compound	symmetry	method	remark	enthalpy of formation [eV atom⁻¹]
Au7Ag2	P-31m, trigonal	HSE	doubtful: it includes the strain energy of another functional's geometry	0.0
Pd25Ge9	P-3	HSE	doubtful: it includes the strain energy of another functional's geometry	-0.6
Fe2ZnAl	I-4m2, tetragonal	PET-OMat-S (machine-learned potential)	-	-0.1
YbNiAl	P-62m	SevenNet-0 (machine-learned potential)	-	-0.5